When Mn3Cu4Te (Amm2) is calculated with r²SCAN, the shear modulus is 44 GPa and the Young's modulus is 114 GPa.
When antiperovskite Co3FeN is calculated with r²SCAN, the shear modulus is 113 GPa and the Young's modulus is 293 GPa.
We ran r²SCAN on lithium hexafluoroarsenate (LiAsF6) (R-3) and found that its shear modulus is 21 GPa and its Young's modulus is 48 GPa.
When Bi3Ga4Sb (P-43m) is calculated with r²SCAN+rVV10, the shear modulus is 26 GPa and the Young's modulus is 67 GPa.
We ran r²SCAN on CaCl2F12 (P-3) and found that its shear modulus is 3 GPa and its Young's modulus is 9 GPa.
We ran r²SCAN+U on FeLu4O10Sb (P21/c) and found that its shear modulus is 70 GPa and its Young's modulus is 181 GPa.
When silver aluminate (AgAlO2) (C2/m) is calculated with r²SCAN, the shear modulus is 26 GPa and the Young's modulus is 69 GPa.
When ReSiZr (P-62m) is calculated with r²SCAN, the shear modulus is 139 GPa and the Young's modulus is 345 GPa.
When Li2O2V (P-3m1) is calculated with r²SCAN+U, the shear modulus is 87 GPa and the Young's modulus is 211 GPa.
We ran r²SCAN on C2Ta2V (R-3m) and found that its shear modulus is 172 GPa and its Young's modulus is 427 GPa.
When Ti2Mn3Ga (P63/mmc) is calculated with GGA-PBEsol, the shear modulus is 91 GPa and the Young's modulus is 238 GPa.
We ran r²SCAN on aluminum nitride (AlN) (Pm-3n) and found that its shear modulus is 81 GPa and its Young's modulus is 210 GPa. Experimentally, AlN (P63mc) has a shear modulus of 127 GPa (ceramic). Experimentally, AlN (hexagonal, P63mc) has a Young's modulus of 310 GPa.
When Sr2ScRuO6 (P21/c) is calculated with r²SCAN, the shear modulus is 76 GPa and the Young's modulus is 197 GPa.
We ran r²SCAN on Ni9Ge (P4/mmm) and found that its shear modulus is 93 GPa and its Young's modulus is 244 GPa.
We ran r²SCAN on C2CoY (Amm2) and found that its shear modulus is 103 GPa and its Young's modulus is 258 GPa.
We ran r²SCAN+rVV10 on KO2Y (R-3m) and found that its shear modulus is 57 GPa and its Young's modulus is 141 GPa.